gas-phase dissociative electron attachment e⁻ + SbHMe2 → SbMe2⁻ + H / ωB97M-V//ωB97X-D3(BJ) (remark: not checked against measurements) / thermochemical threshold energy at 0 K 1.95 eV
gas-phase dissociative ionization e⁻ + Hf(NMe2)2(OMe) → Hf(NMe2)(OMe)⁺ + NMe2 + 2 e⁻ / r2SCAN-D4//ωB97X-D3(BJ) (remark: not checked against measurements) / thermochemical threshold energy at 0 K 9.47 eV